Simulation summary

crystal	symmetry	theory	result
double perovskite Ba2CaIrO6	-	GGA-PBE	calculated least direct gap 0.21 eV
Nb6RhSn	Pm-3	GGA-PBE	density 8.99 g/cm³; energy above competing phases 42 meV/atom; cohesive energy 6.54 eV/atom; states at Fermi level 1.55 per eV per atom
LiSrMg3Bi3	R3m	HSEsol	net magnetic moment 0.0 μB/atom
Tl2Hg3Se4	P2/c	r2SCAN+rVV10	formation energy -0.3 eV/atom
NaPb2FeO6	Pm	r2SCAN+U	volume 13 Å³/atom
Ti3Cu2Si3	Cmcm	GGA-PBE	formation energy -0.6 eV/atom
Ba3Pb2Ta2O12	P4/mmm	r²SCAN	volume 15 Å³/atom
Rb2HgF4	Amm2	HSE	volume 20 Å³/atom